r²SCAN+rVV10 predicts that a Pt3Sn (111) contact to 1L-WSSe (S side down) has a rigid work of separation of 0.805 J/m^2, an out-of-plane spacing between the 2D layer and the electrode of 2.65 Å, a WF of the contact of 5.23 eV and a change in vacuum level upon adsorption of the 2D material of -1.05 eV.
HSE06 predicts that SrCdPF in P4/nmm has a theoretical energy band gap of 2.08 eV.